chalcopyrite BeSnAs2 / r²SCAN / r2SCAN electronic dielectric constant: 11.46